DFT results

[optB88-vdW//rev-vdW-DF2] the reaction SiHCl* → SiH* + Cl* on Si/Ti-terminated C54-TiSi2(131) (axes a < b < c) (remark: not checked against measurements): reaction energy (each species adsorbed separately) = -0.69 eV
[rev-vdW-DF2] reaction Zr(MeCp)2* + H* → Zr(MeCp)* + MeCpH* on Al-terminated D023-ZrAl3(110), MeCpH: 1-methylcyclopentadiene (remark: this method puts whole depositions too far uphill): reaction energy (each species adsorbed separately) = -0.11 eV
[optB88-vdW//rev-vdW-DF2] loss of one O atom from adsorbed CHCCCHO to the Ir(100) surface, leaving CHCCCH* and O* (remark: not checked against measurements): reaction energy (each species adsorbed separately) = -0.39 eV
[PBE0-D3(BJ) on r²SCAN+rVV10 geometries] amorphous Si2N2O, reaction Si-N + HCl → Si-Cl + H-N of one molecule with one Si-N bond, lowest found in a search over such bonds (remark: the same calculation in r2SCAN+rVV10 missed its lab check on reaction energies; a learned potential made the glass): reaction energy (from the free gas and the empty glass, negative if favourable) = -1.46 eV